{"formula": "amorphous SiO₂ with 4.1 OH per 100 Å² of surface", "case": "HfCl4 adsorbed on a full inhibitor layer of (dimethylamino)dimethyl(3,3,3-trifluoropropyl)silane (bound by SiMe2(C2H4CF3)(NMe2) + H* → SiC5H10F3* + C2H7N; 2.1 per nm²), less one molecule per cell,, 1.45 nm² of surface per supercell", "xc": "optB88-vdW//r2SCAN+rVV10", "remark": "not checked against measurements; one patch of a glass that a learned potential made; the slab has a lower form", "energy of molecular adsorption, with negative values meaning bound [eV]": -1.00}
{"formula": "bare W(110) surface", "case": "reaction Hf(NMe2)4 → Hf(NMe2)3* + NMe2* (Hf(NMe2)4 = tetrakis(dimethylamido)hafnium) at a full inhibitor layer of butyltrihydroxysilane (bound by Si(nBu)(OH)3 → SiC4H11O3* + ½ H2; 5.4 per nm²), less one molecule per cell,, surface cell area 1.48 nm², p = 10 Pa", "xc": "transition-state theory on optB88-vdW//r2SCAN+rVV10", "remark": "not checked against measurements; from a constrained structure, not a true saddle; the inhibitors move aside, over an unknown barrier; the reference layer relaxed to a lower form; with estimated vibrations", "base-10 logarithm of the unimolecular rate constant from the adsorbed state in s⁻¹ at 250 °C": -46.1}